Simulation summary

Q: What does PBEsol give for diffusive transport of boron along the Cu(111)/TiN(111) coincidence interface (TiN terminated by N) (4:3 lattice match, 30° rotation, strains of -2.4% and -2.4% in TiN) (remark: the same calculation in r2SCAN missed its lab check; an idealized interface)?
A: The B_i migration barrier, [1̄01] direction is 1.16 eV and the B_i migration barrier, [12̄1] direction is 1.16 eV.

Task: estimate the RPBE result for diffusive transport of boron along the Rh(111)/TiN(111) coincidence interface (TiN terminated by N) (16:13 lattice match, 13.9° rotation, strains of -0.4% and -0.4% in TiN) (remark: the same calculation in r2SCAN missed its lab check; an idealized interface).
Answer: B_i migration barrier, [1̄01] direction 1.12 eV and B_i migration barrier, [12̄1] direction 1.12 eV